Simulation summary

## free-standing (101) slab of polar orthorhombic (Pca21) Hf₀.₅Zr₀.₅O₂ with 8 cation layers, polar axis c, Hf and Zr in alternate planes, with 1 H2O taken up on each face per 37 Å² cell
r2SCAN+rVV10 results
remark: not checked against measurements; it may have no barrier to the lower form; only metastable
mean bond length in cation plane 7 from the P+ surface: 2.113 angstrom
mean bond length in cation plane 8 from the P+ surface: 2.082 angstrom

## bare a-InGaZnO₄ surface, F atom (bonded to Ga of the surface; F-surface Ga 1.74 Å) of reacted XeF2 (split into Xe (on Zn) and 2 × F (on Ga)), coverage 0.86 per nm²
PBEsol ΔSCF on r2SCAN+rVV10 geometries results
remark: its lab check passed, but had no case like this; one small patch, and a learned potential made the glass; other products may be lower
F 1s XPS binding energy referred to the vacuum level of the surface before adsorption and calibrated to a single measured peak: 690.18 eV

## Ag_6 on Si(111):CH₃, one CH₃ per outermost Si atom, lowest form found, unreacted with the surface
rev-vdW-DF2 results
remark: the same calculation in r2SCAN+rVV10 missed its lab check
cluster binding energy per atom vs. separated adatoms on the surface (positive = bound): 1.40 eV
formation energy per atom with respect to bulk metal: 1.21 eV
cohesive energy per atom of the adsorbed cluster, including its bonding to the surface, vs. free atoms (positive = bound): 1.56 eV
splitting energy into 4-atom + 2-atom adsorbed clusters: 2.04 eV
splitting energy into 3-atom + 3-atom adsorbed clusters: 3.12 eV

## AlCl₃ on α-quartz SiO₂(0001) with 9.7 geminal silanols per nm², coverage 0.70 per nm², intact
rev-vdW-DF2//r2SCAN+rVV10 results
remark: the same calculation in r2SCAN+rVV10 missed its lab check
adsorption energy using one-half the total energy of free Al₂Cl₆ as the zero: -0.81 eV

## hydroxylated α-Al₂O₃(0001) (15.3 bridging OH/nm²), band of the bend of OH bonded to two Al (mixed with the bend of OH bonded to two Al and Hf; the 2nd highest in wavenumber of 3 such; one mode per cell) at the reacting site after the step O-H* + Hf(OMe)4 → O-Hf(OMe)3* + MeOH, 1.4 nm² cell
DFT-PBEsol results
remark: not checked against measurements; the product may have lower forms
infrared intensity I_⊥ (per cell, field perpendicular to the surface plane): 1.0 km/mol

## SiH₂F₂ on the mixed nickel/silicon-terminated NiSi (111) surface
rev-vdW-DF2 results
remark: this method missed its lab check on binding energies
harmonic ΔG_ads at 200 °C, 10 Pa: 0.82 eV
harmonic ΔG_ads at 300 °C, 10 Pa: 1.03 eV
harmonic ΔG_ads at 400 °C, 10 Pa: 1.24 eV

## clean GaN(112̄0) surface, reaction AlCl3(g) → AlCl2* + Cl* (dissociative adsorption; AlCl2 goes to the N atom and Cl to the Ga atom) at two bonded surface atoms (bare Ga and bare N), 1.14 nm² cell
transition-state theory on rev-vdW-DF2//r2SCAN+rVV10 results
remark: r2SCAN+rVV10 missed its lab check on barriers
decadic logarithm of the unimolecular rate constant (s⁻¹) for reaction of the adsorbed complex at 700 °C: 5.1
decadic logarithm of the unimolecular rate constant (s⁻¹) for reaction of the adsorbed complex at 900 °C: 6.5
decadic logarithm of the unimolecular rate constant (s⁻¹) for reaction of the adsorbed complex at 1100 °C: 7.5

## Ag replacing Si at the Σ11 (113)[11̄0] STGB in fluorite-structure CoSi₂, one solute atom per 0.94 nm²
DFT-r2SCAN results
remark: not checked against measurements; the host has moments that may be an artifact; the fracture surfaces are metastable
Rice-Wang change in work of separation per solute atom, solute at its most stable site on either fracture surface (negative if embrittling): -0.85 eV
solute-induced change in work of separation, with the solute at its most stable site on either fracture surface: -0.15 J/m^2
ΔE_seg,surf vs substitutional site in bulk CoSi₂, most stable site on either fracture surface, negative if bound: -2.38 eV

## CH₃CH₂CH₃(ads) → CH₃CH₂CH₂(ads) + H(ads) on the Ir(211) surface
r2SCAN+rVV10//rev-vdW-DF2 results
remark: the same calculation in rev-vdW-DF2 missed its lab check
activation energy from the adsorbed reactant: 0.24 eV
E_TS relative to the gas-phase reactant: -0.47 eV

## gaseous GeEtCl2⁻, singlet, anion of: dichloro(ethyl)germanium
ωB97X-D3(BJ) results
ZPE: 1.828 eV

## In-substitutional Zn in freestanding ML InSe
r2SCAN+rVV10 results
thermodynamically stable charge state with the Fermi level at mid-gap: -1 e

## single MoS₂ sheet, one impact of a neutral 25 eV Ar atom, incident along the normal, aimed at a point 0.1 Å from the middle of the widest gap between the top atoms, on a line that passes 1.73 Å from S at the top and 1.87 Å from S at the top, slab at 0 K, depths below the host's highest atom, negative above it
r2SCAN molecular dynamics results
remark: one trajectory, not a mean
projectile kinetic energy E_k at time 1.2 fs: 25.02 eV
projectile kinetic energy E_k at time 7.1 fs: 24.86 eV
projectile kinetic energy E_k at time 13.1 fs: 23.81 eV
projectile kinetic energy E_k at time 19.3 fs: 20.02 eV
projectile kinetic energy E_k at time 26.5 fs: 12.31 eV
projectile kinetic energy E_k at time 39.1 fs: 4.07 eV

## reaction CuI* + Al* → AlI* + Cu* on Al-terminated θ-CuAl2(001)
rev-vdW-DF2 results
remark: this method missed its lab check; the saddle is only one stage's, and another may be higher; a lower minimum lies just before the saddle; DFT didn't follow the whole path; the top lies below the separated reactants or products
activation energy relative to the separately adsorbed reactants: 0.30 eV

## gaseous SbMe2(vinyl)
PBE0-D3(BJ) results
r_min(Sb–C), centre to ligand: 2.135 angstrom
r_max(Sb–C), central atom to ligand: 2.157 angstrom
IAO atomic charge at the Sb center: 0.75 e
central-atom Sb charge from Bader charge analysis: 1.11 e

## metal-insulator-metal stack (amorphous HfO₂, TiN(001) electrodes, O excess of 5.2 atoms/nm²), added F atom (bonded to 5 Ti at 2.17 to 2.38 Å; 2.3 Å into the electrode from the electrode's outer plane) at interstitial F (2.3 Å into the electrode from the electrode's outer plane) in a stack
PBEsol ΔSCF on r2SCAN geometries results
remark: atoms' shifts narrowly missed their lab check; one small model of the interface; the stack has a lower, rebuilt form; includes a wider rearrangement of the stack; atoms move off their sites; a lower structure may be missing
Fermi-level-referenced F 1s binding energy (calibrated with one measured line): 686.14 eV

## gas-phase reaction SiH2Me2 + H2O → SiHMe2(OH) + H2
transition-state theory on PBE0-D3(BJ) results
remark: not checked against measurements; the barrier from the reactants' complex may be much higher
log10 k_eff (s⁻¹) per molecule at 100 Pa co-reactant pressure and 200 °C: -12.6
log10 k_eff (s⁻¹) per molecule at 100 Pa co-reactant pressure and 300 °C: -9.9
log10 k_eff (s⁻¹) per molecule at 100 Pa co-reactant pressure and 400 °C: -8.0

## zinc-blende GaP [F4̄3m, cubic], Co_Ga center, charge -1, 3 unpaired electrons, no free-carrier scattering, 1e20 defects/cm³
PBEsol (partly with r2SCAN force constants) + T-matrix and Boltzmann transport results
remark: the same calculation in r2SCAN missed its lab check on dopants that give free carriers; the defect's scattering is probably a little low; leaves out scattering by the defect's spin or reorientation; the change in the bonds probably reaches beyond the atoms calculated
relative decrease in lattice thermal conductivity κ_L at 300 K: 20 %
extra thermal resistivity at T = 300 K: 2.6 m K/kW

## SiHMe3 adsorbed on fluorinated monoclinic HfO2(-111), with 18.3 F per nm², coverage 0.76 per nm², intact
r2SCAN+rVV10 results
remark: not checked against measurements; the surface is metastable, as it has a lower form; a bond of the surface opens
E_slab+ads − E_slab − E_ads,free: -0.84 eV

## amorphous SiBCN with 8% H (modelled as Si28B24N54C8H10), reaction B-C + H2O → B-OH + H-C of one molecule with one B-C bond, at one 1.64 Å bond picked for a low transition state and for a low product, with the attacked B bonded to 1 N and 2 C, and the leaving C to 2 B and 2 Si at angles of 91°, 117° and 121° to the bond
r2SCAN+rVV10 results
remark: this method missed its lab check on reaction energies; the glass is a bond-switching model; this glass's gap and easiest reactions may be those of defects; the molecule splits at another bond first
net reaction energy E_rxn (reference: molecule in vacuum and empty glass matrix, negative values favorable): -2.55 eV

## clean Ru(0001), reaction Ru(tmm)(CO)3 → Ru(tmm)(CO)3* (between the inhibitors; Ru(tmm)(CO)3 = tricarbonyl(trimethylenemethane)ruthenium) at a full inhibitor layer of acetylacetone (enol) (bound by Hacac → C5H7O2* + ½ H2; 2.5 per nm²), less one molecule per cell,, 1.57 nm² cell
r2SCAN+rVV10 results
remark: not checked against measurements
reaction energy from the separated reactants to the adsorbed products: -2.60 eV

## bare monoclinic ZrO2(-111), O atom (bonded to C, and to Zr of the surface; O-C 1.17 Å, O-surface Zr 2.44 Å; one of 2 alike) of intact adsorbed Mo(CO)6, coverage 0.75 per nm²
r2SCAN on r2SCAN+rVV10 geometries results
ground-state q_Bader(O): -1.23 e
Bader charge of O with the core hole (hole charge included): -0.76 e
Bader electrons gained by the adsorbate upon core-hole creation (overestimates the charge transfer): 0.16
CLS_max − CLS_min for O 1s over like atoms (initial state): 0.15 eV

## In-Ga-Zn oxide (amorphous, 5:1:3 metal atomic ratio), O atom (bonded to 3 In and 1 Zn; 2.67 Å from the defect) at an O vacancy holding two H (charge 0; as two H on metals; the missing O was bonded to 3 In and 1 Zn; nearest metals In at 1.9 Å, In at 2.5 Å, In at 2.5 Å, Zn at 2.6 Å and In at 3.6 Å)
LAK on r2SCAN geometries results
remark: such values missed their lab check; a learned potential made the glass
¹⁷O quadrupole coupling constant (C_Q): -2.95 MHz

## bare wurtzite ZnO(10-10), ligand transfer O* + COCl2 → O-COCl* + Cl*, which hands Cl to a top Zn atom (originally bonded to 3 O), 1.34 nm² cell
HSE06-D3(BJ)//r2SCAN+rVV10 results
remark: not checked against measurements
adsorption energy before reaction (negative if bound): -0.78 eV
E(product) − E(separated reactants): -3.14 eV

## aqueous ligand substitution [NiF₃(H₂O)₃]⁻ + F⁻ → [NiF₄(H₂O)₂]²⁻ + H₂O
ωB97M-V/SMD//B3LYP-D4 with no outer waters results
remark: this method missed its lab check; the method's mean absolute error on like measurements is 8.1 log units; a species may have a lower form
decadic logarithm of the complexation constant at 25 °C: 6.0
Δ_rG° at 25 °C: -34.5 kJ mol⁻¹